DFT results

DFT (r2SCAN) predicts that potassium zinc hydride (K₂ZnH₄) [Pnma] has an enthalpy of formation of -0.33 eV/atom.
hybrid DFT (HSE06) predicts that magnesium tantalum nitride (Mg₂TaN₃) [C2/m] has an enthalpy of formation of -1.18 eV/atom.
DFT (r2SCAN) gives rubidium copper oxide (RbCuO) [I4/mmm] an enthalpy of formation of -1.06 eV/atom.
DFT (r2SCAN) predicts that HfPtGa [P-62c] has an enthalpy of formation of -1.04 eV/atom.
DFT (r2SCAN) gives Sc2Ta3Hg2C4 [R-3m] an enthalpy of formation of -0.68 eV/atom.
r2SCAN+rVV10 predicts that In₅Se₄Te₄ [P2/m] has an enthalpy of formation of -0.46 eV/atom.
r2SCAN+rVV10 gives cesium lanthanum bismuth telluride (Cs₅LaBi₄Te₁₀) [Cmcm] an enthalpy of formation of -0.94 eV/atom.
hybrid DFT (HSE06) gives magnesium protactinium oxide (MgPa₂O₆) [P3̄1m] an enthalpy of formation of -3.31 eV/atom.
DFT-LDA gives Ta6Pd16Al7 [Fm-3m] an enthalpy of formation of -0.56 eV/atom.
As measured, Sb2Se3 (Pnma) has a formation enthalpy of -30.5 kcal/mol (298 K, high-temperature calorimetry). HSE06+D3 predicts that Sb2Se3 [P21/c] has an enthalpy of formation of -0.25 eV/atom.
r2SCAN+U gives copper gold vanadium oxide (Cu₂AuV₃O₁₂) [C2/c] an enthalpy of formation of -1.48 eV/atom.
DFT (r2SCAN) predicts that Al₃Ge₂Ir₈Li₃Sn₃Ta₈ [R3m] has an enthalpy of formation of -0.68 eV/atom.
DFT (r2SCAN) predicts that barium copper iridium fluoride (Ba₇CuIr₈F₄₈) [P1] has an enthalpy of formation of -2.58 eV/atom.
DFT (r2SCAN) predicts that zirconium molybdenum nitride (Zr₅MoN₆) [C2/m] has an enthalpy of formation of -1.66 eV/atom.
DFT (r2SCAN) predicts that tantalum rhenium nitride (TaRe₃N₆) [P6₃/mcm] has an enthalpy of formation of -0.30 eV/atom.
r2SCAN+rVV10 predicts that Li₂Se₄SiZn [Pmn2₁] has an enthalpy of formation of -0.96 eV/atom.
hybrid DFT (HSE06) gives GeSe₁₆Zn₁₅ [I4̄3m] an enthalpy of formation of -0.80 eV/atom.
DFT (r2SCAN) gives barium yttrium hafnium nitride (BaYHf₂N₄) [R3̄m] an enthalpy of formation of -1.74 eV/atom.
DFT (r2SCAN) predicts that BMn₁₂P₂₃ [P1] has an enthalpy of formation of -0.34 eV/atom.
hybrid DFT (HSE06) gives lithium barium strontium phosphide (Li₄Ba₃SrP₄) [P3̄m1] an enthalpy of formation of -1.06 eV/atom.
DFT (r2SCAN) gives strontium calcium silicide (SrCaSi) [Pnma] an enthalpy of formation of -0.55 eV/atom.
r2SCAN+rVV10 predicts that TiWO5 [C2/m] has an enthalpy of formation of -2.71 eV/atom.
DFT (r2SCAN) gives LiMgInTeO6 [R3] an enthalpy of formation of -1.90 eV/atom.
DFT (r2SCAN) predicts that the W-Rh-Al compound W₇Rh₂Al [P4/mmm] has an enthalpy of formation of -0.12 eV/atom.
hybrid DFT (HSE06) gives Ag₈N₁₆NbP₇ [C2] an enthalpy of formation of -0.13 eV/atom.
r2SCAN+rVV10 gives In₁₂Mg₂PSn₁₀Te₂₃ [Imm2] an enthalpy of formation of -0.36 eV/atom.
r2SCAN+rVV10 gives tin selenide (Sn₃Se₄) [R3̄m] an enthalpy of formation of -0.42 eV/atom.
DFT (r2SCAN) predicts that palladium zinc boride (Pd₉Zn₃B) [P3̄m1] has an enthalpy of formation of -0.37 eV/atom.
Experimentally, HgWO4 (C2/c) has a formation enthalpy of -937 kJ/mol (298 K). r2SCAN+rVV10 gives HgWO4 [Pbcn] an enthalpy of formation of -1.74 eV/atom.
When ZnCr2O4 (Fd-3m) is measured, the formation enthalpy is -1554 kJ/mol (298 K). DFT (r2SCAN) gives ZnCr2O4 [Fd-3m] an enthalpy of formation of -2.28 eV/atom.
DFT (r2SCAN) gives Al [Immm] an enthalpy of formation of 0.05 eV/atom.
r2SCAN+U gives Tl2Ba5Mn5(SO4)12 [P2] an enthalpy of formation of -2.04 eV/atom.